Q: What does r2SCAN give for orthorhombic Al₄Ga₃Ag (space group Imm2)?
A: The reflectance at a wavelength of 450 nm is 88 %, the reflectance at a wavelength of 550 nm is 87 %, the reflectance at a wavelength of 633 nm is 87 % and the reflectance at a wavelength of 650 nm is 87 %.

Q: What does r2SCAN+rVV10 give for C5H5BrCuIN2 (space group P21/c)?
A: The mh* (∥ b) is 0.59 m_e.